First-principles data

compound & space group & system & theory & remark & formation energy [eV] \\
\hline
rhombohedral Ag$_3$Bi$_3$GaS$_8$ & R$\bar{3}$m & neutral Ga interstitial, 30-atom simulation cell, with respect to the elemental phases & r²SCAN+D3(BJ)-ATM & doubtful: it includes the strain energy of another functional's geometry & -1.06 \\
orthorhombic PdSiZr & Pnma & neutral Si vacancy, 24-atom simulation cell, with respect to the elemental phases & PET-OMat-S+D3(BJ) (machine-learned potential) & - & 3.44 \\
trigonal Al$_3$CuNiPdY$_3$ & P3 & neutral Ni interstitial, 27-atom simulation cell, with respect to the elemental phases & DFT-PBEsol & - & 1.03 \\
CuMn2InSe4 & I-42m & neutral O interstitial, 32-atom cell, from the pure elements & DFT (LDA) & doubtful: it includes the strain energy of another functional's geometry & -0.19 \\